Computed values

HSE06 run on TiPdAu in I4mm, -1% biaxial strain in the (110) plane finished: average volume per atom = 15.6 Å³ per atom
HSE06 run on Mg3Cd2HgS6 in P3m1, no. 156 finished: theoretical minimum direct energy gap = 2.066 eV
r²SCAN run on WPd4 in I4/m, no. 87, with the lattice vectors of WNi4 finished: ⟨dNN⟩ = 2.504 Å, mean Pd-site bond distance (CN = 12) = 2.524 Å
SevenNet-l3i5 (machine-learned potential) run on V4SnTe8 in F-43m, no. 216 (remark: without LO-TO splitting) finished: maximum zone-center phonon frequency (no LO-TO splitting) = 244 cm-1
MACE-MPA-0 (machine-learned potential) run on Ru3Rh in Pmm2, no. 25 finished: ΔHf = 0.01 eV/atom
LDA run on Y2CuAu in Fm-3m finished: average DOS within approximately ±0.2 eV of the Fermi level = 0.593 states/eV per atom, average band velocity magnitude at EF = 4.623 10⁵ m/s
r²SCAN run on CdZn4Se3Te2 in R3m finished: lattice parameter a = 4.185 Å, c lattice constant = 51.77 Å, crystal density = 5.495 g cm⁻³, ⟨dNN⟩ = 2.521 Å
PBEsol run on SrP4 in P21/c finished: ΔHf = -0.47 eV/atom
optPBE-vdW run on NiSiGe in F-43m, no. 216 finished: lowest Γ-point phonon frequency excluding acoustic modes (imaginary reported as negative) = 205.6 cm-1
PET-OMAD-S (machine-learned potential) run on wurtzite HgTe finished: ΔHf = -0.13 eV/atom; vs experimental value: HgTe (F-43m): formation enthalpy = -7.6 kcal/mol (298 K)
r²SCAN run on In4AlP5 in I-4m2, no. 119 (remark: without LO-TO splitting) finished: maximum zone-center phonon frequency (no LO-TO splitting) = 414 cm-1
PBEsol run on BaSrPt2Ge6 in Amm2, no. 38, -1.5% [001] uniaxial strain, lateral dimensions fixed (remark: without LO-TO splitting) finished: maximum zone-center phonon frequency (no LO-TO splitting) = 243 cm-1
DD-r2SCANH run on Be2SSe in P-4m2, no. 115, at 4.5 GPa finished: theoretical bandgap energy = 3.83 eV
PBEsol run on In2Ga3AsSb4 in Imm2, no. 44 finished: Voigt–Reuss–Hill shear modulus = 26.22 GPa, E_Hill = 66.92 GPa, ν_VRH = 0.276, Vickers hardness (empirical model) = 3.959 GPa, polycrystalline longitudinal elastic wave velocity vl = 3.889 km s⁻¹, polycrystalline shear wave velocity = 2.162 km s⁻¹
r²SCAN run on LaPbO in P4/nmm, no. 129 finished: maximum zone-centre phonon frequency ω_max of the modelled cell = 490.9 cm-1
PBEsol run on In2AuAg in Fm-3m, no. 225 (remark: doubtful) finished: average band velocity magnitude at EF = 11.71 10⁵ m/s
r²SCAN run on Li2SrTe2 in P-3m1, no. 164 finished: hole effective mass (harmonic mean over directions) = 0.458 mₑ
PBEsol run on MgScTi in P3m1, no. 156 (remark: without LO-TO splitting) finished: maximum zone-center phonon frequency (no LO-TO splitting) = 251 cm-1
MS2 run on HfZrN in P3m1, no. 156 finished: average DOS within approximately ±0.2 eV of the Fermi level = 0.876 states/eV per atom, average band velocity magnitude at EF = 2.806 10⁵ m/s
r²SCAN run on MgCuZn2Se4 in I-42m, no. 121 finished: average volume per atom = 23.0 Å³ per atom
v2-sregTM run on TaV2Mo5 in I4/mmm, no. 139 finished: average DOS within approximately ±0.2 eV of the Fermi level = 0.536 states/eV per atom
HSE06 run on BaPt2Zn2 in I4/mmm, no. 139 finished: average DOS within approximately ±0.2 eV of the Fermi level = 0.267 states/eV per atom, Voigt–Reuss–Hill shear modulus = 27.21 GPa, E_Hill = 73.65 GPa, elastic constant C11 = 113.5 GPa, elastic constant C12 = 54.99 GPa, elastic constant C13 = 76.05 GPa
MACE-MPA-0 (machine-learned potential) run on GaAl3Sb3As in R3m, no. 160 finished: elastic constant C44 = 22.90 GPa, ν_VRH = 0.294, Vickers hardness (empirical model) = 3.951 GPa, polycrystalline longitudinal elastic wave velocity vl = 4.532 km s⁻¹, polycrystalline shear wave velocity = 2.448 km s⁻¹, Debye temperature from elastic constants = 267.6 K
LDA run on LiRhF4 in Cmmm, no. 65, +2.4% uniaxial strain parallel to [010] finished: theoretical bandgap energy = 0.98 eV
BLYP run on SrMoF6 in P312, +1.6% biaxial strain in the (11-20) plane, other dimensions held finished: maximum site-projected spin moment = 1.046 μB
PET-OMat-S+D3(BJ) (machine-learned potential) run on Bi2OS2 in P4/nmm, no. 129, +6.75% [001]/[100] shear strain finished: E_strained − E_unstrained = 4.631 meV atom⁻¹, shear stress τ = 1.027 GPa
r²SCAN run on RbNaZn2Sb2 in P-3m1, no. 164, with the lattice vectors of RbNaZn2As2 finished: theoretical bandgap energy = 0.55 eV
r²SCAN run on Ir2InAl in P4/mmm, no. 123 (remark: without LO-TO splitting) finished: maximum zone-center phonon frequency (no LO-TO splitting) = 360 cm-1
PBEsol run on MgHgZnSe3 in P3m1, no. 156, -3% isotropic strain within the (11-20) plane finished: lowest Γ-point phonon frequency excluding acoustic modes (imaginary reported as negative) = 23.11 cm-1
r²SCAN run on AgHI2 in I4/mcm, no. 140 (remark: doubtful) finished: hole effective mass (harmonic mean over directions) = 1.244 mₑ
r²SCAN run on Na2ScMnSe4 in P2/m, no. 10 finished: crystal density = 4.311 g cm⁻³, ⟨dNN⟩ = 2.722 Å, lattice parameter a = 6.647 Å, cell parameter along the b axis = 3.884 Å, c lattice constant = 7.231 Å, β angle of the conventional unit cell = 107.7 °
r2SCAN+SOC run on SrLa in P-3m1 finished: average DOS within approximately ±0.2 eV of the Fermi level = 1.329 states/eV per atom